Computed values

formula  symmetry  case  functional  volume [Å³/atom]
ZnNiRhZr  F-43m  -  DFT (PBEsol)  14.5
AuGaSTe  I212121  -  rev-vdW-DF2  25.9
TaMoB2  C2  -  hybrid DFT (HSE06)  10.7
In6PSb5  C222  at 1 GPa  DFT (r2SCAN)  32.8